Simulation summary

compound	symmetry	case	method	remark	EA [eV]	lab value
zirconium nitride bromide	-	2D sheet	r²SCAN	-	4.38	-
CdCl2	-	sheet	rev-vdW-DF2	-	4.27	-
Hg₂SiO₄	Fddd, no. 70	2D sheet, N = 2 layers	LDA	-	4.54	-
Zr₃Se₂S₄	P1̄, no. 2	2D sheet, N = 2 layers	PBE+D3(BJ)	-	5.33	-
MgZn₂Se₃	P3m1, no. 156	(112̄0)-oriented surface, 4.1 Å thin film	GGA-PBEsol	-	3.44	-
InGaP₂	Pmn2₁, no. 31	(100)-oriented surface, 4.0 Å thin film	PBE+D3(BJ)	-	3.66	-
CdPb₃O₄	P4mm, no. 99	2D sheet, N = 2 layers	LDA	-	2.99	-
Bi₂Te₂Se	-	2D sheet	GGA-PBE	doubtful	4.41	-
PdPtBrCl₃	-	2D sheet	HSE	-	4.50	-
GaAlN₂	P3m1, no. 156	(112̄0)-oriented surface, 9.4 Å thin film	LDA	-	3.81	-
SrCu2O3	Pmmn	(100) surface, 4.0 Å film	GGA-PBE	-	4.45	-
GeSiO₄	Cmmm, no. 65	(010)-oriented surface, 9.3 Å thin film	PBE0@PBE	-	4.80	-
layered hexagonal AlN	P63/mmc	(10-10) surface, 8.6 Å film	GGA-PBE	-	2.83	AlN (P63mc): electron affinity = 1.9 eV
chalcopyrite CuInSe2	I-42d	(110) surface, 4.1 Å film	GGA-PBE	-	4.08	CuInSe2 (chalcopyrite, I-42d): electron affinity = 4.7 eV
CsCl-type cesium auride	-	(110)-oriented surface, 15.5 Å thin film	r2SCAN+D4	-	2.28	CsAu (Pm-3m): electron affinity = 1.5 eV
YAlN₂	P3m1, no. 156	(112̄0)-oriented surface, 6.9 Å thin film	r²SCAN	-	1.64	-
MoSSe	Cm, no. 8	2D sheet, N = 2 layers	r2SCAN+D3(BJ)	doubtful	4.23	-
BiSbSeTe2	R3m	sheet, 1 layer	LDA	doubtful	4.74	-
TiO2-II	Pbcn	(100) surface, 9.1 Å film	GGA-PBE	-	5.34	TiO2 (phase not stated): electron affinity = 4.2 eV (approximate, solar cell photoanode)
Zr₂Se₃S	-	2D sheet	HSE06@PBE	-	4.77	-
WMoTe4	Cm	sheet, 3 layers	revTPSS	doubtful	3.87	-
Ge2Sn	P-3m1	(11-20) surface, 6.4 Å film, hydrogen-capped	r²SCAN	-	3.69	-
wolframite-type ScTaO4	P2/c	(001) surface, 7.7 Å film	LDA	-	3.97	-
AlBAs₂	R3m, no. 160	(112̄0)-oriented surface, 16.4 Å thin film	HSE	-	4.19	-
anatase-type iridium oxide	-	(110)-oriented surface, 5.5 Å thin film	GGA-PBEsol	-	5.57	-
Bi₄Sb₄Se₇STe₄	-	2D sheet	GGA-PBE	doubtful	4.63	-
BiSbSTe2	R3m	sheet, 2 layers	optB88-vdW	doubtful	4.15	-
H2Al2SO3	-	sheet	GGA-PBEsol	doubtful	1.24	-
LiBeAs	P4/nmm, no. 129	(100)-oriented surface, 7.5 Å thin film	GGA-PBEsol	-	2.90	-
PbSnS₃	-	2D sheet	rev-vdW-DF2	doubtful	6.62	-
SnSi₂Ge₃	P3m1, no. 156	(112̄0)-oriented surface, H-capped slab of thickness 6.1 Å	r²SCAN	-	3.14	-
N-melilite (Y₂Si₃N₄O₃)	-	(100)-oriented surface, 3.8 Å thin film	r²SCAN	-	2.08	-